DFT results

- Ag3Br2Cl2 (P-1), (100) surface, 7.8 Å film: HSE06 theoretical Eg 0.41 eV
- tetragonal LiCa₂NTe (P4/mmm, #123), substitutional Co impurity at the Li site, sublattice concentration 1/6: r2SCAN (remark: doubtful) ΔE_sub 1.34 eV
- tetragonal CuGa₂AsTe₂(100) slab (I4̄m2, #119), 10.4 Å thick layer: r2SCAN electron affinity (EA) 4.05 eV
- Hf7Zr3 (Immm): PBEsol average volume per atom 21.7 Å³ per atom
- Zn6S2Te3Se (P1): Stillinger-Weber (force field) shear sound speed (polycrystalline) 2.564 km s⁻¹, ΘD (elastic) 294.0 K
- monoclinic La₂Cu₂Ga (C2/m, #12): r2SCAN+D4 D(E) averaged from about 0.4 eV below to about 0.4 eV above EF 0.804 states/eV per atom
- monoclinic NbW₂MoS₈ (Pm, #6), isolated sheet, N = 2 layers: HSE06+D3(BJ) theoretical Eg 0.00 eV
- RbCuTe3 (C2/c): r2SCAN+SOC (remark: doubtful) D(E) averaged from about 0.2 eV below to about 0.2 eV above EF 0.278 states/eV per atom
- delafossite YCuO₂ (R3̄m, #166), substitutional Rh impurity at the Cu site, x_Rh = 25%: r2SCAN+D3(BJ)-ATM (remark: doubtful: differences from other cells or methods may come from unequal k-meshes, smearings or other settings) largest local spin magnetic moment μ_spin 1.377 μ_B
- tetragonal VRu₃Si₂ (P4/mmm, #123), neutral Ru-on-vanadium antisite defect, 24-atom supercell: r2SCAN largest host-atom relaxation distance 0.201 angstrom
- orthorhombic LiBC₂O₄F₂ (Cmcm, #63), neutral C vacancy, 40-atom supercell, referenced to the pure elements: PBEsol energy of formation 2.42 eV
- rhombohedral TiTa₂NbC₃ (R3m, #160), neutral Ta-on-Nb antisite defect, 28-atom supercell, referenced to the pure elements: mBEEF (remark: doubtful: it includes the strain energy of another functional's geometry) energy of formation 0.07 eV
- monoclinic SnPt₃S₂Se₆ (Pm, #6), isolated sheet, 1 layer thick: rVV10 (remark: doubtful) ionization energy 5.74 eV
- hexagonal Hf₁₀In₃Sb₃ (P6̄2m, #189), neutral interstitial C, 32-atom supercell, referenced to the pure elements: r2SCAN+rVV10 energy of formation -2.81 eV
- triclinic Cd₃Zn₃S₅Se (P1, #1), neutral interstitial Se, 24-atom supercell: PBE0 theoretical maximum gap around the Fermi energy 2.883 eV, theoretical occupied-unoccupied gap 2.883 eV
- cubic Ca₄Ir (Pm3̄m, #221), substitutional Fe impurity at the Ir site, sublattice concentration 1/8: HISS (remark: doubtful) net μ_spin per cell 2.895 μ_B
- triclinic ordered SiSe₀.₅S₀.₅ (P1, #1): r2SCAN+rVV10 average electron effective mass 0.34 mₑ
- ZrSSe (Pmn21), sheet, 3 layers: HSE06+D3 (remark: doubtful) electron affinity (EA) 5.04 eV
- tetragonal RhAl₈(100) slab (I4/mmm, #139), 8.4 Å thick layer: r2SCAN E_surf 1.07 J/m2
- monoclinic Rb₂MoO₂S₂(001) slab (C2/c, #15), 4.2 Å thick layer: sX-LDA theoretical smallest direct gap 3.184 eV
- CuGaAl (P4/nmm), neutral Cu-on-Al antisite, 24-atom cell: r2SCAN D(E) averaged from about 0.4 eV below to about 0.4 eV above EF 0.291 states/eV per atom
- A15 wolfram(311) slab, 5.9 Å thick layer: HSE03 theoretical Eg 0.00 eV; vs experiment: bulk W (β, Pm-3n): band gap 0 eV (a metal, no gap)
- Li2TlI3 (P-4m2): HISS bulk modulus B 17 GPa
- zinc(II) bromide, isolated sheet: HSE06 theoretical maximum gap around the Fermi energy 4.862 eV, theoretical occupied-unoccupied gap 4.862 eV